Calculated properties

At the CCSD(T)//ωB97X-D3(BJ) level, dissociative electron capture by gaseous TiF4(C2H4) to form the TiF4⁻ anion and neutral C2H4 (remark: not checked against measurements; some of this molecule's thresholds have a large triples correction) shows a thermochemical threshold E_th(0 K) of -1.49 eV.